Q: What does r2SCAN on HSE06 geometries give for S incorporated on the O sublattice (S_O) in m-HfO2 (charge +3, spin 1/2, on the O site with 3 Hf at a mean 2.08 Å, about C1 symmetry, nucleus: O with 1 S at 1.98 Å and 3 Hf at 2.12 to 2.20 Å, 1.98 Å from the atom with the most spin) (remark: this charge is never the stable one)?
A: The ¹⁷O CQ is -4.86 MHz and the Voronoi atomic spin population ρ is 0.141 electrons.

Q: What does r2SCAN on HSE06 geometries give for As on Si's site next to C on Si's site in alpha-quartz SiO2 in P3221 (charge 0, spin 1/2, about C1 symmetry, nucleus: O with 1 Si at 1.62 Å and 1 As at 1.73 Å, 1.73 Å from the atom with the most spin, the lower in isotropic coupling's size of 2 such) (remark: this charge is never the stable one)?
A: The ¹⁷O CQ is -8.02 MHz and the Voronoi atomic spin population ρ is 0.035 electrons.

Task: estimate the r2SCAN on HSE06 geometries result for interstitial O in alpha-Al2O3 in R-3c (charge +2, spin 1, about C1 symmetry, nucleus: O with 4 Al at 1.87 to 2.03 Å, 2.29 Å from the atom with the most spin) (remark: a lower, rearranged state exists; the ground state is unsure).
Answer: ¹⁷O CQ 1.53 MHz and Voronoi atomic spin population ρ 0.092 electrons